Calculated properties

In2GaAl3P3N3 [Cm] by LAK (remark: doubtful: it includes the strain energy of another functional's geometry) => mixing energy relative to In2GaAl3N6 and In2GaAl3P6 in the P31m structure 102.4 meV per atom